First-principles data

Formula & Space group & Method & Remark & net magnetic moment μ [μ_B/atom] \\
\hline
BaSm$_5$Al$_3$Si$_9$ON$_{20}$ & #1 & HSE06 & 4f moments left out & 0.0 \\
MoSi2-type FeAl$_2$ & - & r²SCAN & - & 0.0 \\